First-principles data

NpCo2 in Fd-3m, +0.75% biaxial strain in the (001) plane; DFT (PBEsol); DOS near EF (about ±0.2 eV) 2.391 states/eV per atom; maximum local spin moment 0.000 μB; strain energy 5.009 meV/atom; direction-averaged in-plane stress σip (positive for tension) 4.009 GPa; vs experimental value: unstrained NpCo2 (cubic Laves phase (MgCu2 type), Fd-3m): ordered moment = 0.5 μB (for Np, neutron diffraction or Mössbauer)
Zr3Ru2Cu in Cmmm, on the lattice of Zr3Fe2Cu; DFT (PBEsol); DOS near EF (about ±0.2 eV) 0.616 states/eV per atom
LaGe (lanthanum monogermanide) in Cmcm; DFT (PBEsol); DOS near EF (about ±0.2 eV) 0.892 states/eV per atom; average electron speed at the Fermi level 3.027 10⁵ m/s; Hill-averaged shear modulus GH 39.12 GPa; VRH Young's modulus 98.58 GPa; ν_VRH 0.260; longitudinal sound speed in the polycrystalline material 4.224 km/s
D022 niobium trialuminide; TM; DOS near EF (about ±0.2 eV) 0.155 states/eV per atom; average electron speed at the Fermi level 2.927 10⁵ m/s
YSn2 in Cmcm; DFT (LDA); DOS near EF (about ±0.2 eV) 0.455 states/eV per atom
Co2TaSi2 in I4/mmm, +2.4% biaxial strain in the (100) plane, other dimensions held; DFT (PBEsol); DOS near EF (about ±0.2 eV) 0.510 states/eV per atom; strain energy 22.18 meV/atom; direction-averaged in-plane stress σip (positive for tension) 11.41 GPa
CoGe2 (cobalt digermanide) in P42/mnm, +3% biaxial strain in the (001) plane, other dimensions held; AM05; DOS near EF (about ±0.2 eV) 0.595 states/eV per atom; strain energy 25.05 meV/atom; direction-averaged in-plane stress σip (positive for tension) 7.748 GPa
Ni3Cu2Zn3 in Immm, -3% biaxial strain in the (001) plane; DFT (r2SCAN); DOS near EF (about ±0.2 eV) 0.315 states/eV per atom; strain energy 25.27 meV/atom; direction-averaged in-plane stress σip (positive for tension) -12.34 GPa
WC-type zirconium monotelluride; r²SCAN+D3(BJ)-ATM; DOS near EF (about ±0.2 eV) 0.139 states/eV per atom
Hf2CSb in P63/mmc; hybrid DFT (HSE06); DOS near EF (about ±0.2 eV) 0.368 states/eV per atom
Ta5Nb4 in I4/mmm, +3% uniaxial strain along [001], other dimensions held; DFT (PBEsol); DOS near EF (about ±0.2 eV) 1.420 states/eV per atom; strain energy 11.83 meV/atom; σ_uniaxial (tensile > 0) 7.552 GPa
FePdP in P4/nmm; hybrid DFT (HSE06); DOS near EF (about ±0.2 eV) 0.368 states/eV per atom; spin polarisation in the vicinity of the Fermi level 11.72 %; maximum local spin moment 2.144 μB